{"compound": "Li5VO(PO4)2", "space_group": "Ibam", "method": "r²SCAN+U shifted to the HSE06 gap", "Abbe number": 9.2}
{"compound": "C15H6BrF4N", "space_group": "No. 2", "method": "r²SCAN+rVV10 shifted to the HSE06 gap", "Abbe number": 4.5}
{"compound": "KBrCl", "space_group": "No. 12", "method": "r²SCAN+rVV10 shifted to the HSE06 gap", "Abbe number": 11}
{"compound": "PdNa2F5", "space_group": "No. 12", "method": "r²SCAN shifted to the HSE06 gap", "Abbe number": 3.6}